Relaxed structures from a DFT study of an ordered monolayer of the phosphonic acid C11H25O3P (R-PO(OH)2 → RPO3H* + ½ H2, R = undecyl) on bare Mo(110)

They can include metastable forms, forms that only their symmetry keeps from distorting, and reference structures, such as a clean host or a free molecule. Many lattices were held, and may come from another functional. Learned potentials proposed many of the starting structures, and made any amorphous part.

A slab (22 C, 48 H, 28 Mo, 6 O and 2 P atoms), relaxed in rev-vdW-DF2 with the first 14 atoms held:
106
Lattice="4.538 10.2683 0 -3.6304 2.5671 0 0 0 42" pbc="T T F"
Mo -1.815 1.284 1
Mo -2.723 3.851 1
Mo 0 3.851 1
Mo -0.908 6.418 1
Mo 1.815 6.418 1
Mo 0.908 8.985 1
Mo 3.63 8.985 1
Mo 0 0 3.223
Mo -0.908 2.567 3.223
Mo -1.815 5.134 3.223
Mo 0.908 5.134 3.223
Mo 0 7.701 3.223
Mo 2.723 7.701 3.223
Mo 1.815 10.268 3.223
Mo 0.009 3.849 5.414
Mo -2.732 3.851 5.468
Mo -0.901 6.407 5.465
Mo 1.818 6.415 5.47
Mo 0.895 8.98 5.451
Mo 3.636 8.99 5.472
Mo 2.713 11.553 5.479
Mo -1.816 5.148 7.535
Mo -0.89 2.584 7.571
Mo 0.03 7.737 7.623
Mo 2.728 7.664 7.619
Mo 1.785 10.292 7.573
Mo 0.934 5.093 7.654
Mo -0.001 0.031 7.761
O -2.075 2.602 9.488
O 1.154 7.713 9.53
O 2.996 10.329 9.602
O 1.212 5.169 9.883
P 2.609 11.617 10.385
P 0.927 6.545 10.528
H -1.286 6.956 10.548
H 0.451 11.697 10.564
H 0.257 1.705 11.09
O -0.529 6.561 11.127
O 1.219 11.401 11.136
H -0.596 9.409 11.514
C -0.697 1.658 11.65
H -1.029 3.8 11.785
C 2.013 6.808 11.933
H 1.628 8.943 12.02
H -0.643 0.767 12.301
C -0.908 2.939 12.467
H 1.964 5.918 12.583
C 1.71 8.09 12.719
H 1.194 3.317 12.796
H -1.84 2.856 13.057
H 0.725 7.997 13.213
H 0.133 11.04 13.236
C 0.277 3.198 13.403
H -0.122 5.31 13.663
C 2.794 8.384 13.755
H 2.323 10.498 13.888
H 0.445 2.307 14.04
C 0.088 4.425 14.295
H 2.894 7.522 14.442
H -1.436 7.417 14.567
C 2.544 9.653 14.57
H 0.998 12.727 14.82
H -0.813 4.287 14.926
C 1.292 4.705 15.195
H 1.636 9.53 15.192
H 0.877 6.811 15.486
C 3.733 10.013 15.458
H -1.27 1.85 15.678
H 1.505 3.812 15.814
C 1.107 5.921 16.104
H 3.975 9.152 16.111
C -1.019 0.985 16.322
H -0.418 8.927 16.348
H -2.562 4.078 16.532
H 0.217 5.765 16.745
C 2.32 6.214 16.987
H 2.635 11.098 16.972
C 0.194 1.324 17.187
H 1.895 8.318 17.258
H -0.287 3.413 17.493
H -1.087 7.895 17.612
H -3.168 3.009 17.799
C 2.137 7.438 17.884
C -0.019 2.529 18.103
H 0.609 10.472 18.1
H -1.557 5.6 18.318
H 1.256 7.284 18.537
H -0.892 2.338 18.758
C 3.356 7.755 18.751
C 1.195 2.857 18.971
H 2.925 9.857 19
H 0.723 4.946 19.253
H -0.036 9.447 19.384
H -2.177 4.543 19.589
C 3.166 8.986 19.637
C 0.988 4.072 19.875
H 1.65 12.043 19.881
H -0.536 7.163 20.105
H 2.284 8.833 20.285
H 0.114 3.891 20.529
C 0.754 11.873 20.502
C -1.423 6.971 20.734
H 4.223 10.21 21.11
H 0.984 11.042 21.189
H 2.036 5.3 21.352
H -1.171 6.139 21.411

A slab (11 C, 24 H, 16 Mo, 3 O and 1 P atoms), relaxed in rev-vdW-DF2 with the first 8 atoms held:
55
Lattice="-5.4456 0 0 -0.9076 -5.1342 0 0 0 42" pbc="T T F"
Mo -5.446 -3.851 1
Mo -2.723 -3.851 1
Mo -3.63 -1.284 1
Mo -0.908 -1.284 1
Mo -4.538 -2.567 3.223
Mo -1.815 -2.567 3.223
Mo -2.723 0 3.223
Mo 0 0 3.223
Mo -5.459 -3.855 5.442
Mo -2.754 -3.838 5.466
Mo -3.617 -1.297 5.471
Mo -0.893 -1.292 5.456
Mo -6.342 -5.083 7.533
Mo -3.688 -5.113 7.636
Mo -1.724 -2.531 7.604
Mo -4.554 -2.582 7.728
O -2.12 -1.244 9.416
O -4.441 -2.25 9.849
H -2.031 -3.855 10.014
P -3.046 -1.998 10.43
O -2.316 -3.358 10.844
H -4.894 -4.395 11.179
C -5.023 -5.079 12.037
C -3.104 -1.094 11.976
H -5.142 -0.348 11.961
H -2.079 -0.71 12.131
H -5.735 -2.45 12.708
H -3.296 -1.829 12.777
C -4.844 -4.315 13.351
H -3.803 -3.935 13.395
H -1.408 -3.534 13.529
C -5.814 -3.155 13.558
H -4.935 -5.021 14.2
H -1.026 -0.542 14.306
C -5.57 -2.425 14.88
H -4.529 -2.043 14.902
H -2.131 -1.657 15.118
C -1.091 -1.272 15.136
H -5.635 -3.15 15.714
H -2.704 -3.83 15.86
C -0.852 -0.546 16.461
H -5.266 -0.143 16.479
H -3.783 -4.958 16.685
C -2.754 -4.547 16.703
H -0.907 -1.271 17.295
H -3.511 -1.976 17.387
C -2.539 -3.798 18.017
H -1.517 -3.37 18.035
H -4.578 -3.116 18.209
C -3.561 -2.681 18.237
H -2.585 -4.51 18.862
C -3.363 -1.925 19.549
H -2.348 -1.497 19.61
H -4.083 -1.097 19.654
H -3.491 -2.593 20.417
